Within r²SCAN, the 23 O atoms (those within 4 Å of the defect) at an O vacancy holding two H (charge 0; as two H on metals; the missing O was bonded to 3 In and 1 Ga; nearest metals Ga at 1.9 Å, In at 2.3 Å, In at 2.4 Å, In at 2.8 Å and In at 3.6 Å) in amorphous InGaZnO4 with a low mass density of 5.53 g cm⁻³ (remark: not checked against measurements; a learned potential made the glass; includes a lasting rearrangement of the glass) is found to have a mean initial-state O 1s core-level shift (CLS) in binding energy vs. the same atoms without the defect of -0.07 eV.